With TM, we obtain for Ba8Sb3P (space group Amm2) (remark: doubtful: it includes the strain energy of another functional's geometry) an enthalpy of mixing ΔH_mix from the I4/mmm end members Ba2Sb and Ba2P of 14.92 meV atom⁻¹.

With DFT (r2SCAN), we obtain for Ba4SbP (space group Cmcm) (remark: doubtful: the cell and its end members may not have kept one structure) an enthalpy of mixing ΔH_mix from the I4/mmm end members Ba2Sb and Ba2P of 27.23 meV atom⁻¹.